{"formula": "Ba2RhTaO6", "sg": "Fm-3m", "case": "(2 1 0) facet", "xc": "r2SCAN", "surface energy [J m⁻²]": 1.50}
{"formula": "MgNiSi", "sg": "Pnma", "xc": "r2SCAN", "atomic volume [A^3/atom]": 14.1}
{"formula": "KCu3S2", "sg": "C2/m", "case": "H_i", "xc": "the study of a defect (r2SCAN, against HSE06's band edges)", "defect formation energy at mid-gap under the most favorable growth conditions [eV]": 1.56}
{"formula": "⅔ H + ⅓ F on Ge(111) at +1% strain", "xc": "VASP (PBE)", "surface grafting energy [eV per site]": -0.125, "ionisation potential [eV]": 5.28, "vacuum level relative to the conduction band minimum [eV]": 5.28}
{"formula": "uranium tetrafluoride oxide (UOF4)", "sg": "R3m", "xc": "HSE06", "calculated direct band gap [eV]": 4.76}
{"formula": "TlSbF8", "sg": "P-1", "xc": "r2SCAN+rVV10", "remark": "or more", "largest principal effective mass of holes [mₑ]": 50}
{"formula": "LaCoO3", "sg": "P21/m", "observed": "LaCoO3 (perovskite, pseudocubic): saturation moment per atom = 0.7 μB (10 K, per Co, at 25 kOe in plane; epitaxial film, tensile-strained on SrTiO3/Si(100), SQUID magnetometry)", "xc": "r2SCAN+U", "net spin moment [μB/atom]": 0.00}
{"formula": "NaCl-type scandium(II) oxide", "xc": "PBE", "atomic volume [A^3/atom]": 11.2}
{"formula": "BaAg2SnS4", "sg": "I222", "xc": "r2SCAN+rVV10", "formation energy [eV per atom]": -0.93}
{"formula": "PbBiReO7", "sg": "R-3", "xc": "r2SCAN+rVV10", "atomic volume [A^3/atom]": 16.2}
{"formula": "fourfold vacancy beside Zr and Sc in Y2O3 at Δμ(O) = −4 eV", "xc": "Our DFT code (r2SCAN, Freysoldt)", "thermodynamic trap depth for the first electron [eV]": 2.42, "lattice relaxation energy for the first electron [eV]": 1.02, "effective correlation energy U_eff [eV]": 0.814, "EB [eV]": -0.175}
{"formula": "thallium lead triiodide (TlPbI3)", "sg": "Cmcm", "case": "(0 1 1) facet", "xc": "r2SCAN+rVV10", "surface energy [J m⁻²]": 0.22}